{"compound": "Cs2MnF5 (cesium manganese fluoride)", "space_group": "P4/mmm", "method": "DFT-PBEsol", "remark": "not the ground state", "unit-cell edge length a [Å]": 6.285, "unit-cell parameter c [Å]": 4.270, "calculated density [g/cc]": 4.093, "mean nearest-neighbour distance [Å]": 2.206, "experiment": "a = 6.42, c = 4.229 Å (298 K, X-ray diffraction)"}
{"compound": "NaFeHfTe4 (sodium iron hafnium telluride)", "space_group": "Cm", "method": "SevenNet-0 (machine-learned potential)", "E_form [eV per atom]": -0.59}
{"compound": "CrB-type scandium monosilicide", "system": "+1% (100) biaxial strain", "method": "WC", "volume per atom [Å^3/atom]": 18.0}
{"compound": "Hf-Sc-Ir compound HfScIr2", "space_group": "P4_2/mmc", "method": "DFT-r2SCAN", "E_form [eV per atom]": -1.05}
{"compound": "YSeCl", "space_group": "Pmmn", "method": "DFT (LDA)", "E_form [eV per atom]": -2.19}
{"compound": "MgZnMo2N4", "space_group": "P-3m1", "system": "-2.4% uniaxial strain along [0001]", "method": "DFT-r2SCAN", "unit-cell edge length a [Å]": 2.912, "unit-cell parameter c [Å]": 10.57, "calculated density [g/cc]": 7.220, "mean nearest-neighbour distance [Å]": 2.126, "shortest Mo nearest-neighbour distance [Å]": 2.112, "maximum first-shell bond length around molybdenum [Å]": 2.122}
{"compound": "In3BN2P2", "space_group": "P3m1", "system": "-1.2% (0001) biaxial strain", "method": "DFT-HSE06", "average DOS within approximately ±0.2 eV of the Fermi level [states/eV per atom]": 0.054}
{"compound": "ordered In0.5Al1.5AsBi", "space_group": "P3m1", "system": "in the unit cell of InAl3As2Sb2", "method": "DFT-r2SCAN", "mean nearest-neighbour distance [Å]": 2.569, "mean bond length between the Bi site and its 4 nearest neighbours [Å]": 2.704}
{"compound": "Ta-V-Pd compound TaV3Pd4", "space_group": "Fmm2", "method": "DFT-PBEsol", "volume per atom [Å^3/atom]": 14.4}
{"compound": "Mg3Sn5", "space_group": "Pmmm", "method": "DFT-r2SCAN", "calculated density [g/cc]": 5.662, "mean nearest-neighbour distance [Å]": 3.137, "unit-cell edge length a [Å]": 4.333, "length of lattice vector b [Å]": 4.535, "unit-cell parameter c [Å]": 9.946, "mean bond length between the Mg site and its 12 nearest neighbours [Å]": 3.254}
{"compound": "Pd5Ag", "space_group": "C2/m", "system": "+2% biaxial strain in the (001) plane", "method": "r²SCAN-L", "average DOS within approximately ±0.2 eV of the Fermi level [states/eV per atom]": 1.710}
{"compound": "ordered Mg0.25Cd0.75S0.625Se0.375", "space_group": "P3m1", "system": "in the unit cell of Mg2Zn6S5Se3", "method": "DFT-PBEsol", "theoretical direct gap E_g,dir [eV]": 1.037}